First-principles data

compound, system, functional, remark, E_seg(La) relative to mid-slab sites (negative if the segregated site is preferred) [eV per La]
unsupported (100) nanosheet comprising 6 cationic layers of orthorhombic Pca21-HfO2, "polar axis c, 1×2 cell, bare, doped with 1 La for Hf and 1 interstitial H per 51 Å² cell, dopants in the outermost cation layer", r2SCAN on r2SCAN+rVV10 geometries, the same calculation in r2SCAN+rVV10 missed its lab check; the doped film is only metastable; the doped film is only metastable with the dopants in the middle, -2.811
isolated slab with 6 metal-atom layers built from bulk P21/c ZrO2 in the (-111) orientation, "bare, doped with 1 La for Zr and 1 interstitial H per 44 Å² cell, dopants in the outermost cation layer", r2SCAN+rVV10, this method missed its lab check, -2.509
unsupported (001) nanosheet comprising 6 cationic layers of orthorhombic Pca21-Hf0.5Zr0.5O2, "polar axis c, Hf and Zr in alternate planes, 1×2 cell, with 2 × (OH⁻ added on the positive face and H⁺ added on the negative face), doped with 1 La for Hf and 1 interstitial H per 53 Å² cell, dopants in the outermost cation layer at the polarization's negative face", r2SCAN+rVV10, this method missed its lab check; includes a lasting rearrangement of the host with the dopants in the middle, -2.289